Calculated properties

Within DFT (r2SCAN), ordered In0.5Ga0.5As0.5P0.5 (P-4m2, No. 115) (+1.5% [001] uniaxial strain, lateral dimensions fixed) is found to have a lowest ω_opt(Γ) (< 0 if imaginary) of 53.09 cm^-1.

Within mBJ, Cd2Zn2S3Se (Pmm2) is found to have a hole effective mass mh* harmonically averaged over directions of 0.585 mₑ.

Within DFT (r2SCAN), ordered Sr0.5Ca0.5O (P4/mmm, No. 123) (at the lattice parameters of CaCdO2) is found to have a lowest ω_opt(Γ) (< 0 if imaginary) of 139.8 cm^-1.

Within DFT-PBEsol, Sr2Ag2MgO2Se2 (I4/mmm, No. 139) is found to have a C13 of 43.58 GPa, a C33 of 95.76 GPa, a C44 of 38.76 GPa, a Poisson's ratio νH in the Hill approximation of 0.257, a polycrystalline P-wave velocity of 4.596 km/s and an isotropic aggregate VS of 2.629 km/s.

Within DFT (r2SCAN), NbSiP (P4/nmm) is found to have a ΔHf of -0.72 eV/atom.

Within hybrid DFT (HSE06), ordered In0.75Al0.25As0.5Sb0.25P0.25 (Cm, No. 8) is found to have a ΔHf of -0.34 eV/atom.

Mo2Ru3Ag2Rh (Amm2, No. 38) was studied in PET-OMat-S (machine-learned potential), where its ΔHf equals 0.26 eV/atom.

LiZnPO4 (I-4, No. 82) was studied in hybrid DFT (HSE06), where its computed band gap equals 6.24 eV.

Y2ZrP3 (Fmmm, No. 69) was studied in HISS+SOC, where its computed band gap equals 0.00 eV.

Within PET-OMAD-S (machine-learned potential), WRu2Cu (Fm-3m, No. 225) is found to have a lowest ω_opt(Γ) (< 0 if imaginary) of 137.8 cm^-1.

Pb2MgSn3Se6 (C2/m, No. 12) was studied in DFT (r2SCAN), where its volume per atom equals 27.4 Å^3/atom.

CsBrCl2 (R-3m, No. 166) was studied in DFT (LDA), where its CBM effective mass equals 0.73 mₑ.